DFT results

## W (Im3̄m, cubic), interstitial carbon atom at the 71° 1/2⟨111⟩ dislocation (mixed character), Burgers vector 1/2⟨111⟩, line along ⟨111⟩, glide plane (110), one defect per 8.2 Å of line
PBEsol results
C nearest-neighbour distance in bulk: 1.94 Å
q_Löwdin(C), bulk: -0.68 e

## SiC (P6₃mc, hexagonal), C substituting for Si at the 90° Si-core basal Shockley partial, 4H polytype, Burgers vector 1/3⟨1-100⟩, line along ⟨11-20⟩, glide plane (0001), core structure: glide set, with the single-period reconstruction, one defect per 12.3 Å of line
r²SCAN results
dNN(C) at the dislocation core, q = 0: 1.61 Å
net atomic charge of C at the dislocation core from Löwdin population analysis, charge state 0: -0.14 e
distance of the lowest-energy site from the dislocation core centre, charge state 0: 1.3 Å
ΔV/V (Voronoi) of its most favorable site in the clean core (q = 0): 10.5 %

## AlAs (F-43m), C on As's site at the As core of the 30° Shockley partial, Burgers vector 1/6⟨112⟩, line along ⟨110⟩, glide plane (111), core structure: glide set, with its core atoms paired along the line, one defect per 16.1 Å of line
r²SCAN results
nearest-neighbour distance of C in the bulk, charge state -1: 2.02 Å
q_Löwdin(C), bulk, defect charge -1: -1.05 e